Computed values

| Formula | Space group | Method | Result |
|---|---|---|---|
| MgMn2Pd3 | P2/m | r2SCAN | zz component of the Mg electric-field-gradient tensor in its principal axis system -0.36 ×10²¹ V/m²; asymmetry parameter of the electric field gradient at Mg 0.74; magnitude of the Mg quadrupole coupling constant 1.73 MHz; max. NQR freq. (Mg) 0.477 MHz; zz component of the Mn electric-field-gradient tensor in its principal axis system -1.47 ×10²¹ V/m²; asymmetry parameter of the electric field gradient at Mn 0.06 |
| Na3SbTe3 | P213 | r2SCAN+rVV10 | zz component of the Sb electric-field-gradient tensor in its principal axis system -14.1 ×10²¹ V/m²; asymmetry parameter of the electric field gradient at Sb 0.00; magnitude of the Sb quadrupole coupling constant 185 MHz; max. NQR freq. (Sb) 55.6 MHz; zz component of the Te electric-field-gradient tensor in its principal axis system 50.6 ×10²¹ V/m²; asymmetry parameter of the electric field gradient at Te 0.13 |